Calculated properties

## CrInO<sub>4</sub>(112) (space group Cmcm), outermost layer O, subsurface O, O, O and Cr, from the bulk band edges
DFT-HSE06 results
ionization energy: 7.46 eV

## MoPr<sub>2</sub>B<sub>2</sub>O<sub>9</sub> (space group P-1), substitutional beryllium on the boron site, site 2i at 0.24 0.75 0.84
r2SCAN with HSE06 band edges results
number of unpaired spins in charge state +1: 0.00
number of unpaired spins in charge state 0: 1
number of unpaired spins in charge state -1: 0.00

## Pd<sub>5</sub>MgAs(112) (space group P4/mmm), outermost layer 2 Pd, subsurface MgPdAs
DFT-r2SCAN results
vertical relaxation of surface palladium (negative towards the centre of the slab): -0.07 angstrom

## YCuS2 (space group Pnma), Cu on Y's site
r2SCAN with HSE06 band edges results
remark: further charges may be stable
number of unpaired spins in charge state -1: 1
number of unpaired spins in charge state -2: 0.00